First-principles data

Crystal; Space group; Case; Functional; Result
cubic CoAsS; P2_13, No. 198; temperature: 300; Boltzmann equation in PET-OMat, on a structure that the potential relaxed and DFT didn't; "proportion of lattice thermal conductivity due to interband phonon tunnelling at 300 K (Boltzmann transport, machine-learned interatomic potential) 1 %; four-phonon scattering fraction for heat-carrying phonons at 300 K (BTE, MLIP) 3 %; phonon mean-free-path at a normalised accumulated thermal conductivity of 0.5 at 300 K (Peierls–Boltzmann equation, ML interatomic potential) 76.5 nm"
trigonal lithium mercury gallium fluoride (LiHgGaF6); P-31c, No. 163; temperature: 300; Boltzmann equation in PET-MAD, on a structure that the potential relaxed and DFT didn't; "proportion of lattice thermal conductivity due to interband phonon tunnelling at 300 K (Boltzmann transport, machine-learned interatomic potential) 23 %; four-phonon scattering fraction for heat-carrying phonons at 300 K (BTE, MLIP) 11 %; phonon mean-free-path at a normalised accumulated thermal conductivity of 0.5 at 300 K (Peierls–Boltzmann equation, ML interatomic potential) 10.6 nm"
tetragonal radium telluride (RaTe3); P-42_1m, No. 113; temperature: 300; Boltzmann equation in PET-MAD, on a structure that the potential relaxed and DFT didn't; "proportion of lattice thermal conductivity due to interband phonon tunnelling at 300 K (Boltzmann transport, machine-learned interatomic potential) 13 %; four-phonon scattering fraction for heat-carrying phonons at 300 K (BTE, MLIP) 12 %; phonon mean-free-path at a normalised accumulated thermal conductivity of 0.5 at 300 K (Peierls–Boltzmann equation, ML interatomic potential) 8.4 nm"
orthorhombic potassium sodium cadmium oxide (KNaCdO2); Pnma, No. 62; temperature: 300; Boltzmann equation in PET-MAD, on a structure that the potential relaxed and DFT didn't; "proportion of lattice thermal conductivity due to interband phonon tunnelling at 300 K (Boltzmann transport, machine-learned interatomic potential) 33 %; four-phonon scattering fraction for heat-carrying phonons at 300 K (BTE, MLIP) 9 %; phonon mean-free-path at a normalised accumulated thermal conductivity of 0.5 at 300 K (Peierls–Boltzmann equation, ML interatomic potential) 14.0 nm"
cubic SrTeS3; P2_13, No. 198; temperature: 300; Boltzmann equation in PET-MAD, on a structure that the potential relaxed and DFT didn't; "proportion of lattice thermal conductivity due to interband phonon tunnelling at 300 K (Boltzmann transport, machine-learned interatomic potential) 21 %; four-phonon scattering fraction for heat-carrying phonons at 300 K (BTE, MLIP) 8 %; phonon mean-free-path at a normalised accumulated thermal conductivity of 0.5 at 300 K (Peierls–Boltzmann equation, ML interatomic potential) 10.7 nm"
orthorhombic lead zirconium sulfide (PbZrS3); Pnma, No. 62; temperature: 300; Boltzmann equation in PET-MAD, on a structure that the potential relaxed and DFT didn't; "proportion of lattice thermal conductivity due to interband phonon tunnelling at 300 K (Boltzmann transport, machine-learned interatomic potential) 32 %; four-phonon scattering fraction for heat-carrying phonons at 300 K (BTE, MLIP) 20 %; phonon mean-free-path at a normalised accumulated thermal conductivity of 0.5 at 300 K (Peierls–Boltzmann equation, ML interatomic potential) 2.7 nm"
trigonal strontium calcium iodide (SrCa2I6); P-31m, No. 162; temperature: 300; Boltzmann equation in PET-MAD, on a structure that the potential relaxed and DFT didn't; "proportion of lattice thermal conductivity due to interband phonon tunnelling at 300 K (Boltzmann transport, machine-learned interatomic potential) 20 %; four-phonon scattering fraction for heat-carrying phonons at 300 K (BTE, MLIP) 22 %; phonon mean-free-path at a normalised accumulated thermal conductivity of 0.5 at 300 K (Peierls–Boltzmann equation, ML interatomic potential) 3.9 nm"
rhombohedral rhodium oxide (Rh2O3); R-3c, No. 167; temperature: 300; Boltzmann equation in PET-MAD, on a structure that the potential relaxed and DFT didn't; "proportion of lattice thermal conductivity due to interband phonon tunnelling at 300 K (Boltzmann transport, machine-learned interatomic potential) 0.0 %; four-phonon scattering fraction for heat-carrying phonons at 300 K (BTE, MLIP) 2 %; phonon mean-free-path at a normalised accumulated thermal conductivity of 0.5 at 300 K (Peierls–Boltzmann equation, ML interatomic potential) 173.6 nm"
Rb2Cd5O6; P2/c; temperature: 300; Boltzmann equation in PET-MAD, on a structure that the potential relaxed and DFT didn't; "proportion of lattice thermal conductivity due to interband phonon tunnelling at 300 K (Boltzmann transport, machine-learned interatomic potential) 27 %; four-phonon scattering fraction for heat-carrying phonons at 300 K (BTE, MLIP) 10 %; phonon mean-free-path at a normalised accumulated thermal conductivity of 0.5 at 300 K (Peierls–Boltzmann equation, ML interatomic potential) 8.9 nm"
K2Sn2O3; I213; temperature: 300; Boltzmann equation in PET-MAD, on a structure that the potential relaxed and DFT didn't; "proportion of lattice thermal conductivity due to interband phonon tunnelling at 300 K (Boltzmann transport, machine-learned interatomic potential) 20 %; four-phonon scattering fraction for heat-carrying phonons at 300 K (BTE, MLIP) 17 %; phonon mean-free-path at a normalised accumulated thermal conductivity of 0.5 at 300 K (Peierls–Boltzmann equation, ML interatomic potential) 16.1 nm"
orthorhombic lead gallium sulfide (PbGa2S4); Cccm, No. 66; temperature: 300; Boltzmann equation in PET-MAD, on a structure that the potential relaxed and DFT didn't; "proportion of lattice thermal conductivity due to interband phonon tunnelling at 300 K (Boltzmann transport, machine-learned interatomic potential) 18 %; four-phonon scattering fraction for heat-carrying phonons at 300 K (BTE, MLIP) 18 %; phonon mean-free-path at a normalised accumulated thermal conductivity of 0.5 at 300 K (Peierls–Boltzmann equation, ML interatomic potential) 3.9 nm"
3R-ScCuO2; -; temperature: 300; Boltzmann equation in PET-MAD, on a structure that the potential relaxed and DFT didn't; "proportion of lattice thermal conductivity due to interband phonon tunnelling at 300 K (Boltzmann transport, machine-learned interatomic potential) 1 %; four-phonon scattering fraction for heat-carrying phonons at 300 K (BTE, MLIP) 13 %; phonon mean-free-path at a normalised accumulated thermal conductivity of 0.5 at 300 K (Peierls–Boltzmann equation, ML interatomic potential) 74.8 nm"
monoclinic FeAsS; P2_1/c, No. 14; temperature: 300; Boltzmann equation in PET-MAD, on a structure that the potential relaxed and DFT didn't; "proportion of lattice thermal conductivity due to interband phonon tunnelling at 300 K (Boltzmann transport, machine-learned interatomic potential) 0.0 %; four-phonon scattering fraction for heat-carrying phonons at 300 K (BTE, MLIP) 3 %; phonon mean-free-path at a normalised accumulated thermal conductivity of 0.5 at 300 K (Peierls–Boltzmann equation, ML interatomic potential) 74.7 nm"
rhombohedral UThO2N2; R-3m, No. 166; temperature: 300; Boltzmann equation in PET-OMat, on a structure that the potential relaxed and DFT didn't; "proportion of lattice thermal conductivity due to interband phonon tunnelling at 300 K (Boltzmann transport, machine-learned interatomic potential) 11 %; four-phonon scattering fraction for heat-carrying phonons at 300 K (BTE, MLIP) 12 %; phonon mean-free-path at a normalised accumulated thermal conductivity of 0.5 at 300 K (Peierls–Boltzmann equation, ML interatomic potential) 10.4 nm"
orthorhombic cesium palladium arsenide (Cs2PdAs2); Cmcm, No. 63; temperature: 300; Boltzmann equation in PET-OMAD, on a structure that the potential relaxed and DFT didn't; "proportion of lattice thermal conductivity due to interband phonon tunnelling at 300 K (Boltzmann transport, machine-learned interatomic potential) 19 %; four-phonon scattering fraction for heat-carrying phonons at 300 K (BTE, MLIP) 27 %; phonon mean-free-path at a normalised accumulated thermal conductivity of 0.5 at 300 K (Peierls–Boltzmann equation, ML interatomic potential) 7.7 nm"
tetragonal CuSi2BP4; I-4, No. 82; temperature: 300; Boltzmann equation in PET-MAD, on a structure that the potential relaxed and DFT didn't; "proportion of lattice thermal conductivity due to interband phonon tunnelling at 300 K (Boltzmann transport, machine-learned interatomic potential) 0.0 %; four-phonon scattering fraction for heat-carrying phonons at 300 K (BTE, MLIP) 5 %; phonon mean-free-path at a normalised accumulated thermal conductivity of 0.5 at 300 K (Peierls–Boltzmann equation, ML interatomic potential) 219.3 nm"
orthorhombic potassium sodium indium phosphide (K2NaInP2); Ibam, No. 72; temperature: 300; Boltzmann equation in PET-MAD, on a structure that the potential relaxed and DFT didn't; "proportion of lattice thermal conductivity due to interband phonon tunnelling at 300 K (Boltzmann transport, machine-learned interatomic potential) 7 %; four-phonon scattering fraction for heat-carrying phonons at 300 K (BTE, MLIP) 10 %; phonon mean-free-path at a normalised accumulated thermal conductivity of 0.5 at 300 K (Peierls–Boltzmann equation, ML interatomic potential) 19.4 nm"
orthorhombic lithium barium rhodium sulfide (LiBaRhS3); Cmcm, No. 63; temperature: 300; Boltzmann equation in PET-MAD, on a structure that the potential relaxed and DFT didn't; "proportion of lattice thermal conductivity due to interband phonon tunnelling at 300 K (Boltzmann transport, machine-learned interatomic potential) 2 %; four-phonon scattering fraction for heat-carrying phonons at 300 K (BTE, MLIP) 6 %; phonon mean-free-path at a normalised accumulated thermal conductivity of 0.5 at 300 K (Peierls–Boltzmann equation, ML interatomic potential) 50.5 nm"
tetragonal Be2CuBS4; I-42m, No. 121; temperature: 300; Boltzmann equation in PET-MAD, on a structure that the potential relaxed and DFT didn't; "proportion of lattice thermal conductivity due to interband phonon tunnelling at 300 K (Boltzmann transport, machine-learned interatomic potential) 3 %; four-phonon scattering fraction for heat-carrying phonons at 300 K (BTE, MLIP) 6 %; phonon mean-free-path at a normalised accumulated thermal conductivity of 0.5 at 300 K (Peierls–Boltzmann equation, ML interatomic potential) 175.5 nm"
tetragonal Th3Li2Sb2O4; I4/mmm, No. 139; temperature: 300; Boltzmann equation in PET-MAD, on a structure that the potential relaxed and DFT didn't; "proportion of lattice thermal conductivity due to interband phonon tunnelling at 300 K (Boltzmann transport, machine-learned interatomic potential) 4 %; four-phonon scattering fraction for heat-carrying phonons at 300 K (BTE, MLIP) 6 %; phonon mean-free-path at a normalised accumulated thermal conductivity of 0.5 at 300 K (Peierls–Boltzmann equation, ML interatomic potential) 19.2 nm"
monoclinic La2AgSCl5; Pm, No. 6; temperature: 300; Boltzmann equation in PET-MAD, on a structure that the potential relaxed and DFT didn't; "proportion of lattice thermal conductivity due to interband phonon tunnelling at 300 K (Boltzmann transport, machine-learned interatomic potential) 26 %; four-phonon scattering fraction for heat-carrying phonons at 300 K (BTE, MLIP) 13 %; phonon mean-free-path at a normalised accumulated thermal conductivity of 0.5 at 300 K (Peierls–Boltzmann equation, ML interatomic potential) 7.4 nm"
orthorhombic thallium lanthanum copper sulfide (TlLa2CuS4); Cmcm, No. 63; temperature: 300; Boltzmann equation in PET-MAD, on a structure that the potential relaxed and DFT didn't; "proportion of lattice thermal conductivity due to interband phonon tunnelling at 300 K (Boltzmann transport, machine-learned interatomic potential) 22 %; four-phonon scattering fraction for heat-carrying phonons at 300 K (BTE, MLIP) 22 %; phonon mean-free-path at a normalised accumulated thermal conductivity of 0.5 at 300 K (Peierls–Boltzmann equation, ML interatomic potential) 3.7 nm"
monoclinic sodium magnesium silver antimonide (Na5Mg7Ag2Sb7); Pm, No. 6; temperature: 300; Boltzmann equation in PET-MAD, on a structure that the potential relaxed and DFT didn't; "proportion of lattice thermal conductivity due to interband phonon tunnelling at 300 K (Boltzmann transport, machine-learned interatomic potential) 32 %; four-phonon scattering fraction for heat-carrying phonons at 300 K (BTE, MLIP) 16 %; phonon mean-free-path at a normalised accumulated thermal conductivity of 0.5 at 300 K (Peierls–Boltzmann equation, ML interatomic potential) 15.8 nm; κ_lat (a axis, 300 K, MLIP-BTE) 0.45 W/m-K; BTE-calculated LTC along the b axis at 300 K using a machine-learning force field (MLFF) 0.60 W/m-K; lattice thermal conductivity along the c axis at 300 K (BTE, MLIP) 0.45 W/m-K"
rhombohedral sodium gold telluride (Na3AuTe2); R-3c, No. 167; temperature: 300; Boltzmann equation in PET-MAD, on a structure that the potential relaxed and DFT didn't; "proportion of lattice thermal conductivity due to interband phonon tunnelling at 300 K (Boltzmann transport, machine-learned interatomic potential) 10 %; four-phonon scattering fraction for heat-carrying phonons at 300 K (BTE, MLIP) 15 %; phonon mean-free-path at a normalised accumulated thermal conductivity of 0.5 at 300 K (Peierls–Boltzmann equation, ML interatomic potential) 24.6 nm"
monoclinic K-Sn compound KSn; C2/c, No. 15; temperature: 300; Boltzmann equation in PET-MAD, on a structure that the potential relaxed and DFT didn't; "proportion of lattice thermal conductivity due to interband phonon tunnelling at 300 K (Boltzmann transport, machine-learned interatomic potential) 26 %; four-phonon scattering fraction for heat-carrying phonons at 300 K (BTE, MLIP) 15 %; phonon mean-free-path at a normalised accumulated thermal conductivity of 0.5 at 300 K (Peierls–Boltzmann equation, ML interatomic potential) 12.2 nm"
orthorhombic lanthanum lutetium sulfide (LaLuS3); Pnma, No. 62; temperature: 300; Boltzmann equation in PET-MAD, on a structure that the potential relaxed and DFT didn't; "proportion of lattice thermal conductivity due to interband phonon tunnelling at 300 K (Boltzmann transport, machine-learned interatomic potential) 10 %; four-phonon scattering fraction for heat-carrying phonons at 300 K (BTE, MLIP) 9 %; phonon mean-free-path at a normalised accumulated thermal conductivity of 0.5 at 300 K (Peierls–Boltzmann equation, ML interatomic potential) 29.7 nm"
trigonal platinum hafnium selenide (PtHf2Se6); P-3m1, No. 164; temperature: 300; Boltzmann equation in PET-MAD, on a structure that the potential relaxed and DFT didn't; "proportion of lattice thermal conductivity due to interband phonon tunnelling at 300 K (Boltzmann transport, machine-learned interatomic potential) 1 %; four-phonon scattering fraction for heat-carrying phonons at 300 K (BTE, MLIP) 7 %; phonon mean-free-path at a normalised accumulated thermal conductivity of 0.5 at 300 K (Peierls–Boltzmann equation, ML interatomic potential) 70.2 nm"
La2GeI2; R-3m; temperature: 300; Boltzmann equation in PET-MAD, on a structure that the potential relaxed and DFT didn't; "proportion of lattice thermal conductivity due to interband phonon tunnelling at 300 K (Boltzmann transport, machine-learned interatomic potential) 1 %; four-phonon scattering fraction for heat-carrying phonons at 300 K (BTE, MLIP) 10 %; phonon mean-free-path at a normalised accumulated thermal conductivity of 0.5 at 300 K (Peierls–Boltzmann equation, ML interatomic potential) 40.6 nm"
ThCu2P2; P-3m1; temperature: 300; Boltzmann equation in PET-MAD, on a structure that the potential relaxed and DFT didn't; "proportion of lattice thermal conductivity due to interband phonon tunnelling at 300 K (Boltzmann transport, machine-learned interatomic potential) 3 %; four-phonon scattering fraction for heat-carrying phonons at 300 K (BTE, MLIP) 19 %; phonon mean-free-path at a normalised accumulated thermal conductivity of 0.5 at 300 K (Peierls–Boltzmann equation, ML interatomic potential) 20.4 nm"
hexagonal lutetium indium gallium oxide (LuIn2Ga3O9); P6_3cm, No. 185; temperature: 300; Boltzmann equation in PET-MAD, on a structure that the potential relaxed and DFT didn't; "proportion of lattice thermal conductivity due to interband phonon tunnelling at 300 K (Boltzmann transport, machine-learned interatomic potential) 5 %; four-phonon scattering fraction for heat-carrying phonons at 300 K (BTE, MLIP) 5 %; phonon mean-free-path at a normalised accumulated thermal conductivity of 0.5 at 300 K (Peierls–Boltzmann equation, ML interatomic potential) 86.4 nm"
orthorhombic potassium lithium silver telluride (K2LiAgTe2); Cmce, No. 64; temperature: 300; Boltzmann equation in PET-MAD, on a structure that the potential relaxed and DFT didn't; "proportion of lattice thermal conductivity due to interband phonon tunnelling at 300 K (Boltzmann transport, machine-learned interatomic potential) 19 %; four-phonon scattering fraction for heat-carrying phonons at 300 K (BTE, MLIP) 10 %; phonon mean-free-path at a normalised accumulated thermal conductivity of 0.5 at 300 K (Peierls–Boltzmann equation, ML interatomic potential) 21.8 nm"
tetragonal Rb-Sr-Bi compound RbSrBi; P4/nmm, No. 129; temperature: 300; Boltzmann equation in PET-MAD, on a structure that the potential relaxed and DFT didn't; "proportion of lattice thermal conductivity due to interband phonon tunnelling at 300 K (Boltzmann transport, machine-learned interatomic potential) 7 %; four-phonon scattering fraction for heat-carrying phonons at 300 K (BTE, MLIP) 12 %; phonon mean-free-path at a normalised accumulated thermal conductivity of 0.5 at 300 K (Peierls–Boltzmann equation, ML interatomic potential) 4.7 nm"